Calculated properties

monoclinic HfO2 (P21/c), Br on O's site, on the O site with 3 Hf neighbours at a mean 2.08 Å, net spin 0 μB at charge +5 and 1 μB at charge +4 by DFT-r2SCAN (remark: it has rearranged away from the named sites; one charge is never the lowest (negative U); an unsure charge correction; one charge would lose its carrier to a band; such values missed their lab check) => 1D effective phonon energy ħΩ, charge +5, +5/+4 CCD 45 meV, Franck–Condon relaxation energy in charge state +4 after a vertical transition from charge state +5 1.96 eV, Huang-Rhys parameter for charge state +4, from the relaxed geometry of charge state +5 71, 1D effective phonon energy ħΩ, charge +4, +5/+4 CCD 25 meV, luminescence band width at 0 K for capture of an electron by the defect with charge +5 0.69 eV